Calculated properties

ZnPdYLa (F-43m, No. 216) / PET-MAD-S 1.6 (machine-learned potential) / formation energy -0.57 eV per atom
Ge5S4Se (I4/mmm, No. 139) / DFT-PBEsol (remark: without LO-TO splitting) / highest zone-center phonon frequency 244 cm⁻¹
Mo2NbTa3 (P4/mmm, No. 123) / PBEsol+DMFT / largest lasting moment of a d shell in the paramagnet 0.139 μB / largest instantaneous moment of a d shell 1.740 μB / mass enhancement of the quasiparticles 1.066
BaFeAsO6 (P312) / DFT-r2SCAN (remark: not the ground state) / mean electron effective mass 1.30 electron masses